According to rev-vdW-DF2, Ti(CH3CH(CH3)OH)(CH3CH(CH3)O)3(NH2) adsorbed on N/Ti-terminated TiN(100) has a sum of net atomic Bader charges over the adsorbate of -0.74 e, a work function change upon adsorption at one adsorbate per 1.34 nm² of -0.90 eV and a top harmonic vibrational frequency of the adsorbed species of 3452 cm^-1.
At the r2SCAN+rVV10 level, the PH3 adsorption complex on clean Ru(0001) (associative (non-dissociative) adsorption at 0.99 nm⁻²) (remark: at best metastable, as a reacted form is lower in r2SCAN+rVV10) shows an adsorbate charge state from Bader charge analysis (net charge, electron gain negative) of 0.15 e and an adsorbate-induced work-function shift, Δφ of -0.61 eV.
According to r2SCAN+rVV10, SiMe3(NHSiMe3) adsorbed on amorphous Al2O3 with 7.2 F per nm² (coverage 0.45 per nm², intact) (remark: one small patch, and a learned potential made the glass; the surface is metastable, as it has a lower form; a bond of the surface opens) has an adsorbate charge state from Bader charge analysis (net charge, electron gain negative) of 0.08 e and a vacuum level shift ΔE_vac due to adsorption of -0.68 eV.
At the r2SCAN+rVV10 level, NH3 adsorbed on bare amorphous HfO2 (coverage 0.84 per nm², intact) (remark: one small patch, and a learned potential made the glass) shows an adsorbate charge state from Bader charge analysis (net charge, electron gain negative) of 0.09 e and a vacuum level shift ΔE_vac due to adsorption of -0.63 eV.
At the r2SCAN+rVV10 level, the CF2 adsorption complex on clean Ir(111) (associative (non-dissociative) adsorption at 0.98 nm⁻²) shows an adsorbate charge state from Bader charge analysis (net charge, electron gain negative) of -0.33 e and an adsorbate-induced work-function shift, Δφ of 0.15 eV.
At the rev-vdW-DF2 level, c-C(CH2CH3)CH2CHCHCHCH/Mo(111) shows a sum of net atomic Bader charges over the adsorbate of -0.85 e, a work function change upon adsorption at one adsorbate per 1.2 nm² of -0.61 eV and a top harmonic vibrational frequency of the adsorbed species of 3030 cm^-1.
According to r2SCAN+rVV10, MeOH adsorbed on bare amorphous InGaZnO4 (associative (non-dissociative) adsorption at 0.86 nm⁻²) (remark: one small patch, and a learned potential made the glass) has an adsorbate charge state from Bader charge analysis (net charge, electron gain negative) of 0.04 e and a vacuum level shift ΔE_vac due to adsorption of -0.67 eV.
At the r2SCAN+rVV10 level, 1,3-cyclohexadiene adsorbed on α-cristobalite SiO2(101) with 4.9 single silanols per nm² (associative (non-dissociative) adsorption at 0.61 nm⁻²) shows an adsorbate charge state from Bader charge analysis (net charge, electron gain negative) of 0.05 e and a vacuum level shift ΔE_vac due to adsorption of -0.16 eV.
At the rev-vdW-DF2 level, CH3CH2CH2 adsorbed on Ni/Si-terminated NiSi(111) shows a sum of net atomic Bader charges over the adsorbate of -0.61 e, a work function change upon adsorption at one adsorbate per 1.16 nm² of -0.28 eV and a top harmonic vibrational frequency of the adsorbed species of 3007 cm^-1.
According to rev-vdW-DF2, Mo(cyclo[CCHCHCHCH])Cp adsorbed on Si-terminated hexagonal MoSi2(10-11) has a sum of net atomic Bader charges over the adsorbate of -0.64 e, a work function change upon adsorption at one adsorbate per 1.78 nm² of -0.76 eV and a top harmonic vibrational frequency of the adsorbed species of 3156 cm^-1.
At the r2SCAN+rVV10 level, EtOH adsorbed on Si(111), with one H on each top Si atom (coverage 0.87 per nm², intact) shows an adsorbate charge state from Bader charge analysis (net charge, electron gain negative) of -0.02 e and a vacuum level shift ΔE_vac due to adsorption of -0.06 eV.
At the rev-vdW-DF2 level, cyclo[CH(SiI2)CHCHCHCH] adsorbed on Si-terminated C54-TiSi2(111) shows a sum of net atomic Bader charges over the adsorbate of -0.40 e, a work function change upon adsorption at one adsorbate per 1.36 nm² of 0.04 eV and a top harmonic vibrational frequency of the adsorbed species of 3139 cm^-1.
According to rev-vdW-DF2, atomic O adsorbed on Rh(111) precovered with 1.3 (Cp) per nm² (1.57 nm² cell) has a sum of net atomic Bader charges over the adsorbate of -0.78 e, a ΔWF on adsorption of 0.07 eV and a top harmonic vibrational frequency of the adsorbed species of 481 cm^-1.
At the rev-vdW-DF2 level, adsorbed CH2CHC on Si-terminated NiSi2(111) shows a sum of net atomic Bader charges over the adsorbate of -1.51 e, a work function change upon adsorption at one adsorbate per 1.15 nm² of -0.24 eV and a top harmonic vibrational frequency of the adsorbed species of 3003 cm^-1.
According to rev-vdW-DF2, CH3CO on the Al/Co-terminated (110) surface of CoAl has a sum of net atomic Bader charges over the adsorbate of -1.00 e, a work function change upon adsorption at one adsorbate per 0.91 nm² of -0.36 eV and a top harmonic vibrational frequency of the adsorbed species of 3015 cm^-1.
At the rev-vdW-DF2 level, atomic N adsorbed on Ru/Si-terminated CsCl-type RuSi(110) shows a sum of net atomic Bader charges over the adsorbate of -1.38 e, a work function change upon adsorption at one adsorbate per 0.97 nm² of 0.07 eV and a top harmonic vibrational frequency of the adsorbed species of 669 cm^-1.